According to HSE06-D3(BJ) on r2SCAN+rVV10 geometries, a lone Br atom on free-standing 2D h-BN with a 6-atom ring vacancy, the pore rim of 6 atoms each carrying one H (at the maximum of the minimum-energy path through the sheet) has a total spin magnetic moment of 1 Bohr magnetons and a calculated HOMO–LUMO gap at the Γ point in a periodic sheet of 72 atoms of 1.51 eV.